Computed values

Compound & Symmetry & Theory & Remark & Alloy formation enthalpy from the C2/m parent compounds Sr$_2$Pd$_6$Sn and Sr$_2$Ni$_6$Sn [meV/atom] \\
\hline
Sr-Ni-Pd-Sn compound Sr$_2$Ni$_2$Pd$_4$Sn & C2 & optB86b-vdW & doubtful: it includes the strain energy of another functional's geometry & 20.31 \\